DFT results

Calculations on SiF₂ precursor or reactant on an unpassivated α-Al₂O₃(0001) surface (non-dissociative adsorption, θ = 0.73 nm⁻²) with r2SCAN+rVV10 (remark: partly dissociated, with a bond stretched by over 18%; at best metastable, as a reacted form is lower in r2SCAN+rVV10) yield a shortest F_ads–Al_surf bond distance of 1.81 Å, a shortest Si_ads–O_surf bond distance of 1.77 Å and a largest change in Si–F bond distance upon adsorption of 0.291 Å.